First-principles data

Task: estimate the HSE06 on r²SCAN geometries result for an H atom (neighbours In at 1.74 Å (which has 4 O), In at 1.93 Å (4 O); nearest O at 2.26 and 2.33 Å) at an O vacancy holding one H (charge -1; as H on metal; the missing O was bonded to 3 In; nearest metals In at 1.7 Å, In at 1.8 Å, In at 2.2 Å, Zn at 3.1 Å and In at 3.2 Å) in InGaZnO4 in the amorphous phase (remark: such values missed their lab check, which had only other elements; a learned potential made the glass; it may ionize in a larger cell; metals trap two of the electrons, and in HSE06 such forms are almost never as stable as charge +1).
Answer: ²H quadrupole coupling constant C_Q 0.082 MHz and asymmetry parameter of the nuclear quadrupole interaction 0.10

Q: What does RPBE on rescaled r²SCAN geometries give for a free-standing 0.43 nm thick (111) film of OsAl [Pm-3m] (5 atomic layers, both faces Al-terminated) (remark: functionals differ widely on its moments)?
A: The Fermi-level DOS per atom is 0.905 states/(eV atom).

Task: estimate the RPBE ΔSCF on r²SCAN+rVV10 geometries result for a surface Ag atom (bonded to 9 Ag, and to Cl of the adsorbate; level with the adsorbate-free surface's top heavy atom; one of 3 alike) beside the adsorbed product of the step TiCl4 → TiCl3* + Cl* on bare Ag(111) (coverage 0.87 per nm²) (remark: its lab check passed, but had no case like this; the product may have lower forms).
Answer: Ag 3d5/2 binding energy (referenced to the Fermi level, calibrated to one measured line) 368.10 eV and silver 3d5/2 core-electron binding energy shift (ΔCEBE) from the same level in the substrate -0.21 eV

Q: What does r²SCAN molecular dynamics give for the recoil ejection of SiBr from the surface of β-Si3N4(0001) with 6.0 NH2 and 6.0 NH per nm², then modified (NH2 replaced by Br: 0.7 per nm²) (kick along the outward normal to the group SiBr as a whole, which has 3 Si-N bonds to the surface and whose Si lies 2.30 Å below the highest atom, 1.50 nm² cell at 0 K, one trajectory after a recoil of 64.16 eV, the departing fragment being the kicked atoms with any ligands that hung on them, less any that have broken away)?
A: The perpendicular kinetic energy of the ejecting fragment, t = 5.05 fs is 61.74 eV, the perpendicular kinetic energy of the ejecting fragment, t = 10.12 fs is 57.28 eV, the perpendicular kinetic energy of the ejecting fragment, t = 15.23 fs is 53.58 eV, the perpendicular kinetic energy of the ejecting fragment, t = 20.34 fs is 50.94 eV, the perpendicular kinetic energy of the ejecting fragment, t = 25.47 fs is 49.11 eV and the perpendicular kinetic energy of the ejecting fragment, t = 30.62 fs is 47.33 eV.

Task: estimate the transition-state theory with Eckart tunneling on PW6B95-D3(BJ)//ωB97X-D3(BJ) result for the gas-phase conversion of Ti(CH3O)Br3 to Ti(CH3O)2Br2 via protonolysis by CH3OH with release of HBr (remark: the same calculation in ωB97M-V missed its lab check on rates).
Answer: log10(k∞/cm³ molecule⁻¹ s⁻¹) at 100 °C -17.3, log10(k∞/cm³ molecule⁻¹ s⁻¹) at 200 °C -16.6, log10(k∞/cm³ molecule⁻¹ s⁻¹) at 300 °C -16.2 and log10(k∞/cm³ molecule⁻¹ s⁻¹) at 400 °C -15.8

Q: What does G0W0@ωB97X-D3(BJ)//ωB97X-D3(BJ) give for gaseous ZnEt(OSiMe3) (name: ethyl(trimethylsiloxo)zinc) (remark: not checked against measurements)?
A: The binding energy of occupied level 8, counted from the highest, with levels of like energy grouped is 13.7 eV, the binding energy of occupied level 9, counted from the highest, with levels of like energy grouped is 14.2 eV, the binding energy of occupied level 10, counted from the highest, with levels of like energy grouped is 14.3 eV, the binding energy of occupied level 11, counted from the highest, with levels of like energy grouped is 14.6 eV, the binding energy of occupied level 12, counted from the highest, with levels of like energy grouped is 15.2 eV and the binding energy of occupied level 13, counted from the highest, with levels of like energy grouped is 15.3 eV.

Q: What does DD-PBE0 on HSE06 geometries give for the vacancy–gallium complex (V_{N}–Ga_{Al}) in AlN (charge +2, spin 1/2, about Cs symmetry, nucleus: Al with 4 N at 1.87 to 1.91 Å, 3.02 Å from the atom with the most spin, mean of 2 alike) (remark: rough, as it's sensitive to the k-mesh; the isotropic part lacks core polarization)?
A: The ²⁷Al Fermi contact coupling A_iso is 9.46 MHz and the ²⁷Al anisotropic hyperfine constant b (A∥ = a + 2b) is 0.70 MHz.

Q: What does rev-vdW-DF2 give for gaseous Fe(C9H11O)(C5H5) (C9H11O has SMILES CCCC([O-])=C1C=CC=C1) (from the crystal with space group P212121, 4 formula units per primitive cell)?
A: The total dipole moment is 3.34 D, the lowest harmonic frequency ω_min is 36 1/cm and the mean Fe-C bond length is 2.035 Å.

Q: What does ωB97M-V/SMD//B3LYP-D4 give for the solution-phase reaction HCl + Cd(OH)(SH)(H2O)2 → H2S + CdCl(OH)(H2O)2 (solvent: water) (undissociated molecules at 1 mol/L in pure water, no explicit solvent) (remark: checked against only a few measurements)?
A: The reaction free energy at 25 °C is -46.6 kJ mol⁻¹ and the reaction energy (electronic, no ZPE or thermal corrections) is -48.2 kJ mol⁻¹.

Task: estimate the r2SCAN result for Ag_i in amorphous HfO2 (charge 0, mean over cells' lowest sites) (remark: this method missed its lab check; a learned potential made the glass; an electronic state is unsure).
Answer: shortest interatomic distance from Ag 2.31 Å

Q: What does r2SCAN give for a Ga atom (bonded to 4 O; 1.38 Å from the defect) at an O vacancy (charge +2; the missing O was bonded to 2 Ga and 1 Zn; nearest metals Ga at 1.4 Å, Zn at 2.2 Å, Ga at 2.5 Å, Zn at 2.7 Å and Zn at 2.8 Å) in amorphous In-Ga-Zn oxide (In:Ga:Zn = 2:1:3) (remark: not checked against measurements; a learned potential made the glass; includes a lasting rearrangement of the glass; without the cell's charged background, about 0.2 eV higher per unit of positive charge; with the core hole its sign may differ)?
A: The Ga 1s XPS binding energy shift (initial-state approximation) referenced to the mean of all Ga sites in the defect-free film is -0.03 eV and the Ga 1s binding energy shift in the initial-state approximation, relative to the same atom without the defect is 0.28 eV.

Q: What does transition-state theory on HSE06-D3(BJ)//r²SCAN+rVV10 give for the reaction Al(CH3)2* + H* → AlCH3* + CH4(g) (elimination from an adsorbed fragment; the group's CH3 leaves with the other site's H) at two bonded surface atoms (Ga-H and N-Al(CH3)2) on GaN (10-10) surface, otherwise clean (1.32 nm² cell) (remark: not checked against measurements; the surface rearranged as it relaxed)?
A: The log10 k (s⁻¹) for barrier crossing from the initial state of the path, 700 °C is 1.9, the log10 k (s⁻¹) for barrier crossing from the initial state of the path, 900 °C is 4.0 and the log10 k (s⁻¹) for barrier crossing from the initial state of the path, 1100 °C is 5.4.

Task: estimate the transition-state theory with Eckart tunneling on PBE0-D3(BJ)//ωB97X-D3(BJ) result for the gas-phase protolysis W((CH3)3CN)2(N(CH3)2)2 + HCOOH → W((CH3)3CN)2(N(CH3)2)(HCOO) + HN(CH3)2 (remark: the same calculation in ωB97M-V missed its lab check on rates; a lower saddle may exist; overstated, as the saddle lies below the reactants).
Answer: log10(k∞/cm³ molecule⁻¹ s⁻¹) at 100 °C -11.5, log10(k∞/cm³ molecule⁻¹ s⁻¹) at 200 °C -12.4, log10(k∞/cm³ molecule⁻¹ s⁻¹) at 300 °C -13.0 and log10(k∞/cm³ molecule⁻¹ s⁻¹) at 400 °C -13.3

Q: What does PBEsol give for a single Mn adatom on α-cristobalite SiO2(101) with 4.9 F per nm² (unreacted with the surface) (remark: the same calculation in r2SCAN+rVV10 missed its lab check)?
A: The Eb = E_slab + E_atom − E_slab+atom is 0.06 eV.

Q: What does r2SCAN give for the silicon–carbon complex (Si_{Hf}–C_{O}) in polar orthorhombic HfO2 [Pca21, no. 29] (charge +4, at a 4-fold site of O, C1 symmetry, atom: the defect's Si, with 4 O, 1 C and 1 Hf as neighbours)?
A: The Einstein wavenumber ν̃_E in the stiffest direction with the remaining atoms held fixed is 684 1/cm, the single-atom vibrational frequency along the axis of intermediate stiffness with all other atoms frozen is 624 1/cm and the ν̃_E (softest axis, all other atoms fixed) is 436 1/cm.

Task: estimate the DD-PBE0 + transition-state theory with r²SCAN prefactors result for H interstitial in an amorphous Ga-Zn mixed oxide (Ga:Zn = 1:1 by moles of metal) (162-atom sample no. 8) (remark: a learned potential made the glass; the activation energy is too high, to judge by measurements).
Answer: log10 D0 (cm²/s), q = +1, 100–400 °C -1.6

Task: estimate the PBEsol at r²SCAN's lattice result for the gallium–carbon complex (Ga_{As}–C_{As}) in AsGa (charge -1, Cs symmetry, local vibrational mode: the 2nd highest of 3) (remark: the structure may be metastable in r2SCAN; may depend on the cell's size and k-points).
Answer: harmonic frequency 555 1/cm

Q: What does r2SCAN give for Hf on Y's site next to a vacancy of Y in cubic Y2O3 [Ia-3] (charge -2, on the Y site with 6 O at 2.28 Å and the Y site with 6 O at 2.25 to 2.33 Å, atom: O with 1 Hf at 2.07 Å, 2 Y at 2.18 to 2.19 Å and 1 O at 2.69 Å, 2.1 Å from the defect)?
A: The ground-state Bader charge of O is -1.39 e and the change in O Bader charge relative to the perfect crystal is 0.08 e.

Q: What does PBEsol ΔSCF on r²SCAN+rVV10 geometries give for a surface Ga atom (bonded to 4 O, and to O of the adsorbate; 1.9 Å below the adsorbate-free surface's top heavy atom) beside reacted atomic O (turned into HO2 (with OH from the slab, on Ga)) on hydroxylated β-Ga2O3(010), with 5.8 terminal OH and 5.8 bridging OH per nm² (coverage 0.73 per nm²) (remark: its lab check passed, but had no case like this; its calibration, in a metal, may not carry over; other products may be lower)?
A: The BE(Ga 2p3/2) relative to E_vac of the surface prior to adsorption (single-line experimental calibration) is 1122.32 eV.

Task: estimate the PBEsol on r²SCAN+rVV10 geometries result for a metal-ferroelectric-metal stack of (111)-oriented Pca2_1 Hf0.5Zr0.5O2 and Ir(111) electrodes at zero bias (6 cation planes thick, ordered alloy, fcc Ir strained to fit the film, abrupt single-domain model, polarization counted from cubic fluorite, with 1/2 O removed and 1/2 N added for each outermost cation at its top interface, polarized away from the top interface) (remark: not checked against measurements).
Answer: out-of-plane electric field Ez inside the film (negative if antiparallel to P) 1.8 MV/cm

Task: estimate the ωB97X-D3(BJ) result for the gas-phase ligand exchange via proton transfer TaF5 + CH3C(O)OH → Ta(CH3C(O)O)F4 + HF.
Answer: distance between the Ta and F atoms of the reacting bond in the first reactant 1.85 Å, Mayer bond order of the reacting Ta-F bond in the first reactant 1.07, Hirshfeld charge of Ta in the first reactant 1.04 e, d(H–O) of the reacting bond in the second reactant 0.97 Å and MBO(H–O) for the reacting bond in the second reactant 0.95

Q: What does optB86b-vdW on r²SCAN geometries give for vacancy-mediated palladium diffusion on the nitrogen sublattice in AlN2Ti [I41/amd, no. 141] (an ordered alloy) (remark: not checked against measurements)?
A: The solute–vacancy binding energy (positive = attractive) is 0.95 eV.

Task: estimate the r2SCAN result for an O atom (bonded to 1 In, 1 Ga and 1 Zn; 2.82 Å from the defect) at an O vacancy with one H 4.8 Å away (charge -1; as H on metal; the missing O was bonded to 1 In and 2 Zn; the metals nearest to the vacant site are In at 1.4 Å, Zn at 2.0 Å, Zn at 2.5 Å, Zn at 3.1 Å and Zn at 3.3 Å) in amorphous In-Ga-Zn-O (In:Ga:Zn = 1:1:2) (remark: not checked against measurements; a learned potential made the glass; metals trap two of the electrons, and in HSE06 such forms are almost never as stable as charge +1; without the cell's charged background, about 0.2 eV higher per unit of positive charge; with the core hole its sign may differ).
Answer: O 1s XPS binding energy shift (initial-state approximation) referenced to the mean of all O sites in the defect-free film -0.35 eV and O 1s binding energy shift in the initial-state approximation, relative to the same atom without the defect -0.50 eV

Task: estimate the RPBE//r²SCAN+rVV10 result for initially bare CoSi2(111), ending in a Si-Co-Si trilayer, after adsorbing 3.6 S per nm² (1.10 nm² cell) (remark: a rebuilt layer, which a real surface needn't reach).
Answer: E_vac − EF 5.07 eV and change in work function from the unmodified surface 0.02 eV